Computed values

amorphous Ga2O3, O atom (bonded to 3 Ga; 3.70 Å from the defect) at an O vacancy holding two H (charge +2; as one H on metal and a hydroxyl; the missing O was bonded to 3 Ga; nearest metals Ga at 1.8 Å, Ga at 1.9 Å, Ga at 2.4 Å, Ga at 3.1 Å and Ga at 3.5 Å) by LAK on r2SCAN geometries (remark: such values missed their lab check; a learned potential made the glass) => quadrupole coupling C_Q of ¹⁷O 4.83 MHz
a-InGaZnO (In:Ga:Zn = 3:1:1), O atom (bonded to 3 In and 1 Zn; 3.09 Å from the defect) at an O vacancy holding two H (charge +2; as one H on metal and a hydroxyl; the missing O was bonded to 2 In and 2 Zn; nearest metals In at 2.0 Å, Zn at 2.2 Å, In at 2.4 Å, Zn at 2.7 Å and Zn at 3.1 Å) by HSE06 on r2SCAN geometries (remark: such values missed their lab check; a learned potential made the glass) => quadrupole coupling C_Q of ¹⁷O 3.42 MHz